Simulation summary

Crystal & Symmetry & Case & Method & Remark & Result \\
\hline
zinc-blende BN & - & Mn substitutional on B, charge +1, spin 1/2, about D2d symmetry, nucleus: N with 3 B at 1.55 to 1.57 Å and 1 Mn at 1.75 Å, 1.75 Å from the atom with the most spin, mean of 4 alike & DD-PBE0 on HSE06 geometries & the sign means little, as η is near 1 & ¹⁴N nuclear quadrupole coupling constant -0.21 MHz \\
elementary step SiH4(ads) + Cl(ads) → SiH3(ads) + HCl(ads) on C54-TiSi2(131) (Si/Ti termination, axes a < b < c) & - & - & harmonic transition-state theory on r²SCAN+rVV10//rev-vdW-DF2 & the same calculation in rev-vdW-DF2 missed its lab check on barriers; the path's real top is probably higher; probably too high; only an estimate, as no saddle converged; a reactant or product has no intact minimum & log₁₀(k1/s⁻¹), forward step, per site with θ = 1 for each adsorbed reactant, T = 200 °C -6.1; log₁₀(k1/s⁻¹), forward step, per site with θ = 1 for each adsorbed reactant, T = 300 °C -2.5; log₁₀(k1/s⁻¹), forward step, per site with θ = 1 for each adsorbed reactant, T = 400 °C 0.1 \\
Zn impurity in the Σ7 (0001) twist GB of hcp Ru & - & one solute atom per 1.33 nm² & GGA-PBEsol & the same calculation in r2SCAN missed its lab check & impurity segregation energy from substitutional solution in bulk ruthenium, energetically most favourable site (negative if bound) -0.66 eV \\
gaseous SbEtCl2 & - & name: dichloro(ethyl)antimony & binary-encounter-Bethe (BEB) theory on G0W0 levels//ωB97X-D3(BJ) & this method missed its lab check & maximum of the total ionization cross section σ_ion(E) for electron collisions 17.5 Å² \\
bare TiN(100) & - & surface Ti atom (bonded to 5 N, and to F of the adsorbate; 0.1 Å below the adsorbate-free surface's top heavy atom) beside intact adsorbed CF3, coverage 0.86 per nm² & r²SCAN ΔSCF on r²SCAN+rVV10 geometries & its lab check passed, but had no case like this; its calibration, in a metal, may not carry over & BE(Ti 2p3/2) relative to the Fermi edge with single-line experimental calibration 454.98 eV \\
zinc-blende GaAs & - & migration of the Si interstitial, path: the lowest for long-range travel, charge 0 & r²SCAN & - & E_mig 0.75 eV \\
InAs & F-43m & under a constant hydrostatic pressure of 4 GPa, in tension along [100], other stresses relaxed, stress and strain counted from the hydrostatic state & r²SCAN & - & ε_trans along [010] at ε_axial = +1% -0.4 %; ε_trans along [010] at ε_axial = +2.5% -1.0 %; ε_trans along [010] at ε_axial = +5% -1.9 %; ε_trans along [010] at ε_axial = +7.5% -2.7 %; ε_trans along [010] at ε_axial = +10% -3.5 %; ε_trans along [010] at ε_axial = +12.5% -4.2 % \\
2×1-reconstructed Si(100) surface with each dimer atom capped by a single hydrogen atom & - & reaction Si-H* + SiH2(NHtBu)2 → Si-NHtBu* + SiH3(NHtBu) (ligand's swap with surface hydrogen), 1.18 nm² cell & r²SCAN+rVV10 & its k-points omit Γ, so the gap may be too wide & energy of the slab's lowest unoccupied state relative to the vacuum level after reaction and removal of any gas-phase product -3.16 eV \\
wurtzite AlN & P63mc & defect pair of a Mg substitutional on Al and a Hf substitutional on Al, charge +1, spin 1/2, about Cs symmetry, nucleus: N with 3 Al at 1.91 Å and 1 Mg at 2.18 Å, with the most spin & HSE & - & principal component of A(¹⁴N) with the smallest absolute value -13.8 MHz; ¹⁴N A-tensor eigenvalue of intermediate magnitude -13.8 MHz; largest-magnitude principal value of the ¹⁴N hyperfine tensor 79.1 MHz; core-polarization correction to the ¹⁴N Fermi-contact hyperfine coupling -30.8 MHz \\
breaking of the Si–O bond in the SiO2 model compound Si(OH)F2-OSi(OH)3 by HF combined with HCl under aqueous conditions & - & 3 further explicit waters, etchant at 1 mol/L, its parts already together, associative path & PBE0-D3(BJ)/SMD//B3LYP-D4 & this method missed its lab check & ΔG of the product complex vs. separated reactants (25 °C) 14.0 kJ/mol \\
diamond-cubic Ge & Fd-3m & substitutional Sr, charge -2, Sr relaxed off the site, like an interstitial beside a vacancy, no free-carrier scattering, 1e20 defects/cm³ & HSE06 (partly with r²SCAN force constants) + T-matrix and Boltzmann transport & the same calculation in r2SCAN missed its lab check on dopants that give free carriers; from a small supercell, whose images affect the defect strongly; rough, as an atom is too loosely held to be harmonic & average phonon-defect relaxation rate 1/τ at 0.5 THz, mass mismatch only 0.00045 ns⁻¹; average phonon-defect relaxation rate 1/τ at 1 THz, mass mismatch only 0.0084 ns⁻¹; average phonon-defect relaxation rate 1/τ at 1.5 THz, mass mismatch only 0.062 ns⁻¹; average phonon-defect relaxation rate 1/τ at 2 THz, mass mismatch only 0.57 ns⁻¹; average phonon-defect relaxation rate 1/τ at 3 THz, mass mismatch only 1.3 ns⁻¹; average phonon-defect relaxation rate 1/τ at 4 THz, mass mismatch only 0.61 ns⁻¹ \\
wurtzite GaN & P63mc & defect pair of a Ga vacancy and a S substitutional on N, charge +1, spin 3/2, about C3v symmetry, nucleus: Ga with 4 N at 1.93 to 1.94 Å, 1.93 Å from the atom with the most spin, mean of 6 alike & r²SCAN on HSE06 geometries & the ground state is unsure & ⁶⁹Ga nuclear quadrupole coupling eQV_zz/h 8.93 MHz; site spin magnetisation (Voronoi-cell integration) -0.007 electrons \\